DFT results

At the r2SCAN+rVV10 level, a Si atom (in H4Si2; bonded to 2 H and Si, and to N of the surface; one of 2 alike) of reacted Si2H6 (split into H4Si2 (on N) and 2 × H (on Al)) on pristine AlN(10-10) (adsorbed at a surface density of 1.08 × 10¹⁴ per cm²) (remark: other products may be lower) shows a shortest bond length Si-H of 1.48 Å, a longest bond length Si-H of 1.57 Å, a bond length Si-Si of 2.38 Å, a bond length Si-N (to the surface) of 1.73 Å and a height above the adsorbate-free surface's top heavy atom of 1.6 Å.